Calculated properties

LDA run on monoclinic Al3GaMg3O12Zn3 (No. 8) (remark: doubtful: it includes the strain energy of another functional's geometry) finished: formation energy referenced to the Cm phases of Zn6GaAl3O12 and Mg6GaAl3O12 = -4.852 meV atom⁻¹